According to HSE06 + SOC, In0.6875Al0.3125Sb/InSb on InSb(001) has an electron barrier from the first layer into the second of -0.314 eV, a hole barrier from the first layer into the second of -0.057 eV, a computed first layer's gap of 0.448 eV and a computed second layer's gap of 0.077 eV.
At the HSE06 + SOC level, GaSb/In0.4375Al0.5625As0.125Sb0.875 on GaSb(001) shows an electron barrier from the first layer into the second of 0.341 eV, a hole barrier from the first layer into the second of 0.189 eV, a computed first layer's gap of 0.589 eV and a computed second layer's gap of 1.119 eV.
According to HSE06 + SOC, In0.625Al0.375As/MgSe on Zn0.4375Cd0.5625Se(110) (remark: this method failed a lab check: barrier for electrons) has an electron barrier from the first layer into the second of 0.597 eV.
According to HSE06 + SOC, the AlAsP (P content 6.25%)/AlGaAs (Al content 25%) interface on Al0.25Ga0.75As(001) has an electron barrier from the first layer into the second of 0.103 eV, a hole barrier from the first layer into the second of -0.468 eV, a computed first layer's gap of 1.985 eV and a computed second layer's gap of 1.620 eV.
At the HSE06 + SOC level, the SiGe (Ge content 59.375%)/SiGe (Ge content 37.5%) interface on Si0.5Ge0.5(001) shows an electron barrier from the first layer into the second of -0.212 eV, a hole barrier from the first layer into the second of 0.178 eV, a computed first layer's gap of 0.955 eV and a computed second layer's gap of 0.920 eV.
According to a dielectric-dependent hybrid + SOC, the La0.5Y0.5Al0.5Ga0.5O3/NaTaO3 interface on NaTaO3(001) (remark: this method failed a lab check: barrier for electrons) has an electron barrier from the first layer into the second of -2.632 eV.
According to HSE06 + SOC, the SiGe (Ge content 62.5%)/SiGe (Ge content 81.25%) interface on Si0.75Ge0.25(001) has an electron barrier from the first layer into the second of 0.073 eV, a hole barrier from the first layer into the second of -0.195 eV, a computed first layer's gap of 0.814 eV and a computed second layer's gap of 0.692 eV.
According to HSE06 + SOC, the SiGe (Ge content 9.375%)/SiGe (Ge content 31.25%) interface on Si(001) has an electron barrier from the first layer into the second of 0.076 eV, a hole barrier from the first layer into the second of -0.226 eV, a computed first layer's gap of 1.046 eV and a computed second layer's gap of 0.896 eV.
At the HSE06 + SOC level, the AlAsSb (Sb content 68.75%)/In0.125Ga0.875As0.625Sb0.375 interface on InP(001) shows an electron barrier from the first layer into the second of -0.536 eV, a hole barrier from the first layer into the second of -0.192 eV, a computed first layer's gap of 1.324 eV and a computed second layer's gap of 0.596 eV.
At the a dielectric-dependent hybrid + SOC level, the β-Al0.75In0.25GaO3/β-(Al0.375Ga0.625)2O3 interface on β-Al0.75In0.25GaO3(010) shows an electron barrier from the first layer into the second of 0.246 eV, a computed first layer's gap of 5.548 eV and a computed second layer's gap of 5.786 eV.
At the HSE06 + SOC level, the InAlAs (In content 62.5%)/InGaSb (In content 43.75%) interface on GaSb(001) shows an electron barrier from the first layer into the second of 0.316 eV, a hole barrier from the first layer into the second of -0.788 eV, a computed first layer's gap of 0.798 eV and a computed second layer's gap of 0.326 eV.
At the a dielectric-dependent hybrid + SOC level, AgTaO3/NaTaO3 on AgTaO3(001) (remark: this method failed a lab check: barrier for electrons) shows an electron barrier from the first layer into the second of 0.210 eV.
According to HSE06 + SOC, the GaAs0.0625P0.375Sb0.5625/InP interface on InP(110) has an electron barrier from the first layer into the second of -0.299 eV, a hole barrier from the first layer into the second of 0.792 eV, a computed first layer's gap of 0.892 eV and a computed second layer's gap of 1.384 eV.
According to a dielectric-dependent hybrid + SOC, the SrHfO3/KNb0.5Sb0.5O3 interface on SrHfO3(001) (remark: this method failed a lab check: barrier for electrons) has an electron barrier from the first layer into the second of -2.254 eV.
According to HSE06 + SOC, the GaAsP (P content 6.25%)/InAlAs (In content 6.25%) interface on In0.0625Al0.9375As(001) has an electron barrier from the first layer into the second of 0.184 eV, a hole barrier from the first layer into the second of 0.540 eV, a computed first layer's gap of 1.249 eV and a computed second layer's gap of 1.973 eV.
According to a dielectric-dependent hybrid + SOC, the PbSn0.25Ti0.75O3/KTaO3 interface on KTaO3(001) (remark: this method failed a lab check: barrier for electrons) has an electron barrier from the first layer into the second of 0.252 eV.